Calculated properties

With rigid-ion Morse (force field), we obtain for Ba2SnZrO6 in P4/mmm (remark: without LO-TO splitting) a highest phonon wavenumber at q = 0 (without LO–TO splitting) of 846 cm^-1.
With MACE-MPA-0 (machine-learned potential), we obtain for HfCrO5 in Pm (remark: doubtful: it relaxed to a cell whose proportions differ from the given one's by over 8%; without LO-TO splitting) a highest phonon wavenumber at q = 0 (without LO–TO splitting) of 869 cm^-1.